| Formula | Space group | Case | Method | Remark | Result |
|---|---|---|---|---|---|
| aqueous [Au(C2H3O2)2(H2O)2]⁺ | - | square planar, singlet, ligand bound by 2 carboxyl O; ligand, in any protonation state: acetate | ωB97M-V/SMD//B3LYP-D4 with no outer waters | - | HOMO energy -11.232 eV; LUMO energy (may be a diffuse state) -2.085 eV; continuum solvation energy -293.9 kJ/mol; dipole moment (about the center of mass) 4.64 D |
| diamond(100)-(2×1), with one H on each dimer atom, after adsorbing 7.9 O per nm² | - | reaction H2O(g) → O(surface) + H2(g), 1.01 nm² cell | RPBE//r2SCAN+rVV10 | r2SCAN+rVV10 missed its lab check on metals | mean reaction energy (from zero up to this coverage) 0.95 eV |
| amorphous GeS2 | - | one HCl molecule | transition-state theory on PBE0-D3(BJ) on r2SCAN+rVV10 geometries | not checked against measurements; a learned potential made the glass; for the intact gas, which may also react with the glass; may be too low, as a cell with no path isn't counted; uncertain by an order of magnitude or more; a real film may be far more permeable; in some cells the top is approximate, as no saddle converged | log10 of the permeability in mol/(m s Pa) (dilute gas, 200 °C, median over 4 cells) -17.7; log10 of the permeability in mol/(m s Pa) (dilute gas, 400 °C, median over 4 cells) -16.9 |
| gallium substituting for boron next to an adsorbed hydrogen atom in suspended monolayer h-BN | - | - | HSE06 hybrid DFT | - | most stable charge with Fermi level in mid gap -1 e; highest stable charge 1 e; lowest stable charge -1 e |
| GaAs | No. 216 | ordered alloy with Al substituting for 1 of 8 Ga atoms, neutral Ga7AlAs8 cell of symmetry F-43m, in shear on (111) along [11-2], other stresses relaxed | r2SCAN meta-GGA | - | distance between the Ga-As neighbours that the load stretches most (at 17.5% shear strain) 2.485 Å; distance between the Ga-As neighbours that the load stretches most (at 21% shear strain) 2.496 Å; distance between the Ga-As neighbours that the load stretches most (at 24.5% shear strain) 2.508 Å; distance between the Ga-As neighbours that the load stretches most (at 28% shear strain) 2.520 Å; distance between the Ga-As neighbours that the load stretches most (at 31.5% shear strain) 2.534 Å; distance between the Ga-As neighbours that the load stretches most (at 35% shear strain) 2.548 Å |
| V_Ga close to the coherent Al₀.₂₅Ga₀.₇₅N/GaN(0001) heterointerface, Al₀.₂₅Ga₀.₇₅N strained to GaN | - | 4.2 Å into the GaN from interface 2, the N face, (000-1), of GaN against Al0.25Ga0.75N, at a site bonded to 4 N | r2SCAN meta-GGA | one site in one model; shallow levels aren't counted; the defect moves or rebonds away from this site; includes a wider rearrangement of the stack | stable charge with the Fermi level at the VBM of GaN 3 e; stable charge with the Fermi level at the CBM of GaN -3 e |
| amorphous InGaO_x (In/Ga = 1/2) | - | Ga atom (with a share of the trapped electrons; neighbours O at 1.87, 1.97 and 2.11 Å; nearest metal In at 2.64 Å; 1.78 Å from the defect) at an O vacancy (charge 0; the missing O was bonded to 2 In and 1 Ga; nearest metals In at 1.6 Å, Ga at 1.8 Å, In at 2.7 Å, Ga at 3.0 Å and Ga at 3.3 Å) | HSE06 ΔSCF on r2SCAN geometries | not checked against measurements; a learned potential made the glass | core-level Ga 2p binding-energy shift (relative to its element's mean in the defect-free film) -0.14 eV |
| S on N's site with added H near the interface of Al2O3 on GaN(0001) | - | 4.1 Å into the GaN from interface 1, the Ga face, (0001), of GaN against Al2O3 | HSE06 hybrid DFT | one site in one model | net spin moment (charge state +1) 1 μB; largest Hirshfeld spin of one atom, on Ga (charge state +1) 0.31 μB |
| amorphous 4:1:1 indium-gallium-zinc oxide | - | 12 Zn atoms, defect-free, quenched sample 5 | LAK on r2SCAN geometries | such values missed their lab check; a learned potential made the glass | mean size of the quadrupole coupling C_Q of ⁶⁷Zn (over all) 17.5 MHz; mean size of the quadrupole coupling C_Q of ⁶⁷Zn (over the 6 bonded to 4 O) 19.4 MHz; mean size of the quadrupole coupling C_Q of ⁶⁷Zn (over the 6 bonded to 5 O) 15.5 MHz |
| reaction chd* → cyclo[CH2CHCHCHCHCH]* + H* on Mo(110) precovered with 2.3 acac per nm² | - | 1.75 nm² cell, acac: acetylacetonate, chd: 1,3-cyclohexadiene | harmonic transition-state theory on rev-vdW-DF2 | this method missed its lab check on clean surfaces' barriers; the layer has a lower arrangement that the search missed; any barrier to entering the layer is left out; may be too fast, as any rise to the separated fragments isn't counted | log10 of the reaction probability per collision from the gas (300 °C, if the layer doesn't block it) 0.0 |
| the reaction WCl6(g) + 3 SiH4(g) → W(s) + 3 SiCl2(g) + 6 H2(g) | - | - | r2SCAN+rVV10//rev-vdW-DF2 | this method missed its lab check, putting depositions too far uphill | electronic reaction energy 1.41 eV; reaction free energy with each gas at 1 bar (200 °C) -2.20 eV; reaction free energy with each gas at 1 bar (300 °C) -2.88 eV; reaction free energy with each gas at 1 bar (400 °C) -3.57 eV |
| decomposition of CH₃CH₂OH* to CH₂CH₂OH* + H* over Rh(111) in the presence of coadsorbed cyclopentadienyl (Cp) at 1.9 nm⁻² | - | 1.57 nm² cell | rev-vdW-DF2 | not checked against measurements | reaction energy (each species adsorbed separately) 0.00 eV |
| amorphous Al2SiO5 | - | reaction Al-O + NH3 → Al-NH2 + H-O of one molecule with one Al-O bond, at one 1.7 Å bond picked for a low transition state, with the attacked Al bonded to 4 O, and the leaving O to 2 Al at an angle of 126° to the bond | r2SCAN on r2SCAN+rVV10 geometries | the same calculation in r2SCAN+rVV10 missed its lab check on reaction energies; a learned potential made the glass; other bonds change too; the search is unsure in glasses with a metal; the attacked bond doesn't fully break | reaction energy (from the free gas and the empty glass, negative if favourable) -0.67 eV |
| amorphous 1:2:1 indium-gallium-zinc oxide | - | Ga atom (bonded to 5 O; 2.52 Å from the defect) at interstitial H (charge -1; as a hydroxyl; nearest metals Ga at 2.5 Å, Ga at 2.5 Å, Ga at 2.8 Å, In at 2.8 Å and In at 3.0 Å) | r2SCAN meta-GGA | not checked against measurements; a learned potential made the glass; it may ionize in a larger cell; metals trap two of the electrons, and in HSE06 such forms are almost never as stable as charge +1; includes a lasting rearrangement of the glass; without the cell's charged background, about 0.2 eV higher per unit of positive charge; with the core hole its sign may differ | initial-state Ga 1s binding-energy shift (relative to its element's mean in the defect-free film) 0.08 eV; initial-state Ga 1s binding-energy shift (relative to the same atom without the defect) 0.16 eV |
| wurtzite AlN | P63mc | Mg on Al's site next to Mg on Al's site, charge +1, spin 3/2, about C1 symmetry, nucleus: Al with 4 N at 1.87 to 1.90 Å, 3.75 Å from the atom with the most spin | HSE06 hybrid DFT | the isotropic part lacks core polarization | principal ²⁷Al hyperfine value (smallest in size) -8.90 MHz; principal ²⁷Al hyperfine value (middle in size) -9.99 MHz; principal ²⁷Al hyperfine value (largest in size) -10.3 MHz |
| reaction SiH3Cl* → SiH3* + Cl* on Si-terminated C54-TiSi2(111) precovered with 3.9 (Cp) per nm² | - | 1.82 nm² cell | harmonic transition-state theory on RPBE//rev-vdW-DF2 | the layer has a lower arrangement that the search missed; the surface itself rearranges; DFT didn't follow the whole path | log10 of the reaction probability per collision from the gas (300 °C, if the layer doesn't block it) -19.6 |